Calculated properties

Task: estimate the ωB97M-V//ωB97X-D3(BJ) result for gaseous TaCl3Br (name: bromotrichlorotantalum) (remark: a ground state's spin is unsure).
Answer: proportion of Ta 5d character in the extra electron's orbital in the optimised anion structure 70 %, proportion of Cl 3p character in the extra electron's orbital in the optimised anion structure 16 %, proportion of Br 4p character in the extra electron's orbital in the optimised anion structure 6 %, fraction of the relaxed anion's excess-electron orbital outside the occupied free-atom shells 7 % and r_rms (added-electron orbital, anion at its optimized geometry) 1.7 Å

Q: What does ωB97M-V//ωB97X-D3(BJ) give for gaseous TaF4Cl (name: chlorotetrafluorotantalum)?
A: The proportion of Ta 5d character in the extra electron's orbital in the optimised anion structure is 69 %, the proportion of F 2p character in the extra electron's orbital in the optimised anion structure is 14 %, the proportion of Cl 3p character in the extra electron's orbital in the optimised anion structure is 8 %, the fraction of the relaxed anion's excess-electron orbital outside the occupied free-atom shells is 10 % and the r_rms (added-electron orbital, anion at its optimized geometry) is 1.5 Å.